First-principles data

We ran PBEsol on rescaled r2SCAN geometries on the Zn_Cu + H_i defect complex in copper (Fm-3m, No. 225) (cell with 108 lattice sites, defect–defect distance 3.99 Å, 1 bridging host atom, H 6-fold coordinated to Cu) (remark: not checked against measurements) and found that its binding energy of the complex (positive if association is favoured) is -0.001 eV.
When the H_i-N_i defect pair in ruthenium metal (P6_3/mmc, No. 194) (96-site cell, pair separation 2.42 Å, 3 common host neighbours, H with 6 and N with 6 Ru neighbours) is calculated with DFT (r2SCAN) (remark: not checked against measurements), the binding energy of the complex (positive if association is favoured) is -0.117 eV.